Formula & Case & Method & Remark & Result \\
\hline
pristine AlN(10-10) & C atom (bonded to H, 2 C and N; one of 2 alike) of intact adsorbed SiH3(NiPr2), θ = 1.08 nm⁻² & PBEsol ΔSCF on r2SCAN+rVV10 geometries & not checked against measurements; at best metastable, as a reacted form is lower & core-level C 1s binding-energy shift (relative to C bonded to H, N and 2 C in gaseous SiH3(NiPr2)) -0.03 eV \\
amorphous Al2O3 with a surface OH density of 7.2 nm⁻² & C atom (in a molecule with no bond to the surface; bonded to 3 H and Si; one of 3 alike) of intact adsorbed SiMe3(NEt2), θ = 0.90 nm⁻² & r2SCAN ΔSCF on r2SCAN+rVV10 geometries & not checked against measurements; one small patch, and a learned potential made the glass; the surface is metastable, as it has a lower form & core-level C 1s binding-energy shift (relative to C bonded to 3 H and Si in gaseous SiMe3(NEt2)) -0.36 eV; initial-state part of the C 1s shift (relative to C bonded to 3 H and Si in gaseous SiMe3(NEt2)) 0.49 eV; final-state (screening) part of the C 1s shift (relative to C bonded to 3 H and Si in gaseous SiMe3(NEt2)) -0.85 eV \\
clean (111) surface of platinum & C atom (bonded to 3 H and Si; one of 3 alike) of intact adsorbed SiMe3(NMe2), θ = 0.94 nm⁻² & RPBE ΔSCF on r2SCAN+rVV10 geometries & not checked against measurements & core-level C 1s binding-energy shift (relative to C bonded to 3 H and Si in gaseous SiMe3(NMe2), after adding the adsorbate-free surface's work function) -0.44 eV \\
bare Ta(110) & C atom (in C10H8Mg; bonded to H and 2 C, and to Ta of the surface; one of 2 alike) of reacted MgCp2 (split into C10H8Mg (on Ta) and 2 × H (on Ta)), coverage 0.81 per nm² & PBEsol ΔSCF on r2SCAN+rVV10 geometries & not checked against measurements; other products may be lower & core-level C 1s binding-energy shift (relative to C bonded to H, 2 C and Mg in gaseous MgCp2, after adding the adsorbate-free surface's work function) -1.17 eV \\
clean (111) surface of iridium & C atom (bonded to 2 H, N and C; one of 6 alike) of intact adsorbed Ta(NtBu)(NEt2)3, θ = 0.63 nm⁻² & PBEsol ΔSCF on r2SCAN+rVV10 geometries & not checked against measurements & core-level C 1s binding-energy shift (relative to C bonded to 2 H, N and C in gaseous Ta(NtBu)(NEt2)3, a mean over 6 such atoms, after adding the adsorbate-free surface's work function) -0.33 eV \\
α-cristobalite SiO2(101) surface with 4.9 single silanol groups per nm² & C atom (in C10H24N3O3W; bonded to 3 H and N) of the adsorbed product of the step O-W(NtBu)2(NMe2)* + O3 → O-W(NtBu)2(NMeCH2-OOOH)* (earlier: W(NtBu)2(NMe2)2 binds at O-H and loses NMe2 as HNMe2), θ = 0.61 nm⁻² & HSE06 ΔSCF on r2SCAN+rVV10 geometries & not checked against measurements; the product may have lower forms & core-level C 1s binding-energy shift (relative to C bonded to 3 H and N in gaseous W(NtBu)2(NMe2)2) 0.38 eV \\
clean (110) surface of molybdenum & C atom (bonded to 2 H, N and C) of intact adsorbed (3-aminopropyl)triethoxysilane, θ = 0.65 nm⁻² & PBEsol ΔSCF on r2SCAN+rVV10 geometries & not checked against measurements & core-level C 1s binding-energy shift (relative to C bonded to 2 H, N and C in gaseous APTES, after adding the adsorbate-free surface's work function) -0.05 eV \\
hydroxylated anatase TiO2(001), with 4.7 terminal OH per nm² & C atom (in C6H16N2Ti; bonded to 3 H and N; 2.2 Å above the adsorbate-free surface's top heavy atom) of the adsorbed product of the step O-H* + O-Ti(NEtMe)3* → (O)2Ti(NEtMe)2* + HNEtMe (earlier: Ti(NEtMe)4 binds at O-H and loses NEtMe as HNEtMe), coverage 0.78 per nm² & HSE06 ΔSCF on r2SCAN+rVV10 geometries & not checked against measurements; the real surface's full reconstruction is left out; the product may have lower forms & core-level C 1s binding-energy shift (relative to C bonded to 3 H and N in gaseous Ti(NEtMe)4, a mean over 4 such atoms) -0.18 eV \\
clean (0001) surface of ruthenium & C atom (bonded to H, 2 C and Ru; one of 5 alike) of intact adsorbed RuCp2, θ = 0.99 nm⁻² & RPBE ΔSCF on r2SCAN+rVV10 geometries & not checked against measurements; partly dissociated, with a bond stretched by over 18%; a charge-transfer final state, so the main line may lie higher & core-level C 1s binding-energy shift (relative to C bonded to H, 2 C and Ru in gaseous RuCp2, after adding the adsorbate-free surface's work function) -0.36 eV \\
hydroxyl-covered monoclinic ZrO2(-111) with a bridging OH density of 4.5 × 10¹⁴ cm⁻² & C atom (in C6H6N; bonded to H and 2 C; one of 4 alike) of the adsorbed product of the step OH* + aniline → NHPh* + H2O, θ = 0.75 nm⁻² & HSE06 ΔSCF on r2SCAN+rVV10 geometries & not checked against measurements; the product may have lower forms & core-level C 1s binding-energy shift (relative to C bonded to H and 2 C in gaseous aniline, C-C 1.39 to 1.40 Å) -1.09 eV \\
clean β-Si3N4(0001) surface & C atom (in C3H8N; bonded to 3 H and N) of the adsorbed product of the step Hf(NEtMe)4 → Hf(NEtMe)3* + NEtMe*, θ = 0.67 nm⁻² & r2SCAN ΔSCF on r2SCAN+rVV10 geometries & not checked against measurements; the surface is metastable, as it has a lower form; the product may have lower forms & core-level C 1s binding-energy shift (relative to C bonded to 3 H and N in gaseous Hf(NEtMe)4, a mean over 4 such atoms) -0.37 eV; initial-state part of the C 1s shift (relative to C bonded to 3 H and N in gaseous Hf(NEtMe)4, a mean over 4 such atoms) 0.58 eV; final-state (screening) part of the C 1s shift (relative to C bonded to 3 H and N in gaseous Hf(NEtMe)4, a mean over 4 such atoms) -0.95 eV \\
gaseous butanal & C atom (bonded to 2 H and 2 C; C-C 1.52 Å), free molecule & all-electron r2SCAN ΔSCF on r2SCAN+rVV10 geometries & - & core-level C 1s binding-energy shift (relative to C bonded to 4 H in gaseous CH4) 0.02 eV \\
clean m-HfO2(001) & C atom (in C2H5; bonded to 3 H and C) of reacted AlEt3 (split into C4H10Al (on Hf and O) and C2H5 (on Hf)), θ = 0.95 nm⁻² & r2SCAN ΔSCF on r2SCAN+rVV10 geometries & not checked against measurements; the surface is metastable, as it has a lower form; other products may be lower & core-level C 1s binding-energy shift (relative to C bonded to 3 H and C in gaseous AlEt3) -0.75 eV; initial-state part of the C 1s shift (relative to C bonded to 3 H and C in gaseous AlEt3) 0.64 eV; final-state (screening) part of the C 1s shift (relative to C bonded to 3 H and C in gaseous AlEt3) -1.39 eV \\
gaseous fluorodimethylaluminium (AlMe2F) & C atom (bonded to 3 H and Al; one of 2 alike), isolated molecule & CCSD(T) with a fixed core hole on r2SCAN+rVV10 geometries & its lab check passed, but lacked some of these elements & core-level C 1s binding-energy shift (relative to C bonded to 4 H in gaseous CH4) -0.95 eV \\
OH-terminated bixbyite Y2O3(111) with a bridging OH density of 3.1 nm⁻² & C atom (in C2H6In; bonded to 3 H and In; C-In 2.18 Å) of the adsorbed product of the step O-H* + InMe3 → O-InMe2* + CH4, θ = 0.52 nm⁻² & PBEsol ΔSCF on r2SCAN+rVV10 geometries & not checked against measurements; the product may have lower forms & core-level C 1s binding-energy shift (relative to C bonded to 3 H and In in gaseous InMe3) -1.18 eV \\
4H-SiC & pair made of a beryllium substitutional on silicon and an arsenic substitutional on silicon, 4H polytype, charge -1, on the Si site with 4 C at 1.89 to 1.90 Å, atom: C with 2 Si at 1.86 Å, 1 As at 1.88 Å and 1 Be at 1.91 Å, 1.9 Å from the defect & r2SCAN ΔSCF & such values missed their lab check & core-level C 1s binding-energy shift (relative to the same site in the perfect crystal) -0.53 eV; core-level C 1s binding-energy shift (relative to the mean over C's sites in the perfect crystal) -0.51 eV; initial-state part of the C 1s shift (relative to the same site in the perfect crystal) -0.42 eV; final-state (screening) part of the C 1s shift (relative to the same site in the perfect crystal) -0.11 eV \\